Compound, Space group, System, Method, Remark, Result
C7GeSi8, "Pmm2, no. 25", "neutral missing Si atom (site 4 of 6), 32-atom cell", HSE06, -, density of electronic states g(E) within roughly 0.4 eV on either side of the Fermi level 0.095 states/eV per atom
AgAu3Bi4Cs8, "C2/m, no. 12", -, PET-OMAD-S (machine-learned potential), -, cell volume per atom 41.8 Å³/atom
Zn2Ga, I4/mmm, "Ge substituting for Ga, 1 in 9", PBEsol, -, density of electronic states g(E) within roughly 0.4 eV on either side of the Fermi level 0.290 states/eV per atom
Ta4Ti4W3, "C2/m, no. 12", -, PBEsol, -, heat of formation -0.02 eV atom⁻¹
Ir5Nb4, "I4/mmm, no. 139", -, MACE-MPA-0 (machine-learned potential), -, cell volume per atom 16.1 Å³/atom
CuInO8W2, "P2, no. 3", "S at the O position (site 3 of 4), 1 in 16", DD-r2SCANH, -, theoretical widest band gap in the vicinity of the Fermi level 1.460 eV; theoretical ε(lowest unoccupied) − ε(highest occupied) 1.460 eV
Al2NY6, "Fm-3m, no. 225", "neutral H at an interstitial site, 36-atom cell, from the pure elements", r2SCAN, -, defect formation enthalpy ΔHf -0.88 eV
Zr2SOH2Br2, Pm, -, HSE06+D3, -, CBM effective mass 1.56 m_e
Ca2MgRh3, "P63/mmc, no. 194", "(10-10)-oriented surface, 9.5 Å film", r2SCAN+rVV10, -, work function φ 3.05 eV
AlGa3La2Pd4, "P-4m2, no. 115", "neutral missing Pd atom (site 3 of 3), 30-atom cell, from the pure elements", PET-OMAD-S (machine-learned potential), doubtful: it relaxed to a cell whose proportions differ from the given one's by over 8%, defect formation enthalpy ΔHf 1.79 eV
AgInSe2, P3m1, "(11-20) surface, 6.4 Å film", r2SCAN, -, electron affinity (EA) 4.50 eV
γ-CsPbI3, Pnma, -, HSE06, -, theoretical Eg^dir 3.304 eV
BaPd2Au4, I4/mmm, -, r2SCAN, -, unit-cell parameter a 7.115 Å; cell length c 5.534 Å; crystal density 13.49 g/cc; ⟨dNN⟩ 2.819 Å; minimum nearest-neighbour distance 2.767 Å
Ag2BaSn2, "I4/mmm, no. 139", "(100)-oriented surface, 9.6 Å film", MS-B86bl, -, theoretical energy band gap 0.00 eV
SSbTi2, "R3m, no. 160", "Ge at the Sb position, 1 in 16", v2-sregTM, -, density of electronic states g(E) within roughly 0.4 eV on either side of the Fermi level 0.685 states/eV per atom
Ti5Ru8Al3, P2/m, "neutral Ru vacancy (next to 6 Ru and 8 Ti), 32-atom cell, from the pure elements", PBEsol, -, defect formation enthalpy ΔHf 2.95 eV